Computed values

SnGeSi2O8 [C2], -1% uniaxial strain along [100] by rigid-ion Morse (force field) => energy relative to the unstrained structure 0.151 meV atom⁻¹, σ (uniaxial, tension positive) -0.243 GPa
Ca1 Cd1 Zn1 [#46], -3% equibiaxial strain in (001) by DFT (PBE) (remark: doubtful) => energy relative to the unstrained structure 14.35 meV atom⁻¹
wurtzite LiI, +2.4% equibiaxial strain in (0001) by PET-OMat-S (machine-learned potential) => energy relative to the unstrained structure 2.898 meV atom⁻¹, average in-plane stress (tensile positive) 0.546 GPa
TlAl2CAs [P4mm], +3% biaxial strain in the (001) plane by PET-OMat-S (machine-learned potential) => energy relative to the unstrained structure 15.18 meV atom⁻¹, average in-plane stress (tensile positive) 3.752 GPa
ordered Mg0.5Cd0.5Cl2, sheet, in-plane strain: -0.75%, biaxial by DFT (PBEsol) => energy relative to the unstrained structure 0.896 meV atom⁻¹, mean in-plane 2D stress (positive = tensile) -0.346 N/m
Cd1 Pb1 Se1 Te1 [#160], uniaxial strain ∥ [0001]: -0.8% by r2SCAN meta-GGA => energy relative to the unstrained structure 0.269 meV atom⁻¹, σ (uniaxial, tension positive) -0.373 GPa
cubic GaP, +1% equibiaxial strain in (110) by GFN1-xTB (tight binding) => energy relative to the unstrained structure 1.978 meV atom⁻¹, average in-plane stress (tensile positive) 1.407 GPa
Ge2ZrTiO8 [P2], +1.5% biaxial strain in the (001) plane by MACE-MPA-0+D3(BJ) (machine-learned potential) => energy relative to the unstrained structure 4.235 meV atom⁻¹, average in-plane stress (tensile positive) 3.804 GPa